- InCu<sub>2</sub>Mg, (110)-oriented slab, around 11 angstroms thick, outermost copper swapped out for gold: BEEF-vdW work function φ 4.3 eV
- Sn<sub>4</sub>ZrS<sub>10</sub>, sulfur-site chlorine (Cl<sub>S</sub>) (site 2 of 5) in a sheet, substituted fraction x = 1/20: DFT (PBEsol) (remark: doubtful: the cell isn't fully relaxed) work function φ 5.5 eV
- CoIr<sub>2</sub>Ge<sub>4</sub>, (110)-oriented slab, roughly 10 angstroms thick, using the ordered phase's crystallographic axes: DFT (r2SCAN) work function φ 4.8 eV
- cubic Rh<sub>3</sub>Ir(111) slab (Pm-3m, No. 221), 8.8 Å thick: r²SCAN+SOC work function φ 5.3 eV
- SrInP (Pnma), (100) surface, 11.1 Å film: hybrid DFT (HSE06) (remark: doubtful: this k-mesh is coarse for a metal) work function φ 4.0 eV
- rhombohedral Au<sub>3</sub>Pd<sub>3</sub>Sc(10-11) slab (R-3, No. 148), 11.8 Å thick: DFT (LDA) work function φ 4.7 eV
- tetragonal AlCu<sub>2</sub>Zr<sub>5</sub>(100) slab (I4/mmm, No. 139), 10.7 Å thick: HSEsol work function φ 3.7 eV
- orthorhombic AlInAsSb(100) slab (Pmmn, No. 59), 22.5 Å thick: HISS work function φ 4.3 eV